{"formula": "ordered AlAs0.5P0.5", "sg": "P3m1, #156", "case": "+3% biaxial strain in the (10-10) plane, other dimensions held", "xc": "PBE", "energy relative to the unstrained cell [meV/atom]": 20.91, "mean in-plane stress, positive in tension [GPa]": 4.783}
{"formula": "LaYAl2O6", "sg": "R32, #155", "case": "-0.8% biaxial strain in the (0001) plane", "xc": "PBEsol", "energy relative to the unstrained cell [meV/atom]": 2.051, "mean in-plane stress, positive in tension [GPa]": -3.821}